First-principles data

According to rev-vdW-DF2, the reaction Al(CH3CH(CH2)CH3)3Cl* → Al(CH3CH(CH2)CH3)2Cl* + CH3CH(CH2)CH3* on Al/Cu-terminated η2-CuAl(001) (axes b < c < a) has a length of the breaking Al-C bond in the transition state of 2.29 Å, a magnitude of the TS imaginary frequency with the slab atoms held fixed of 376 1/cm, a Bader charge on the adsorbate in the transition state (net) of -0.93 e and a ZPE correction to E_a,fwd of -0.01 eV. At the rev-vdW-DF2 level, the elementary step Al(CH3)3* → Al(CH3)2* + CH3* on Mo(321) in the presence of 7.2 preadsorbed CH3 per nm² (A = 1.11 nm²) (remark: the saddle has no imaginary mode on a rigid slab; the layer rearranges into a higher form than its reference, and a lower one may exist; the search may have missed a lower arrangement of the layer) shows a length of the breaking Al-C bond in the transition state of 3.25 Å, a Bader charge on the adsorbate in the transition state (net) of -0.37 e and a ZPE correction to E_a,fwd of 0.03 eV.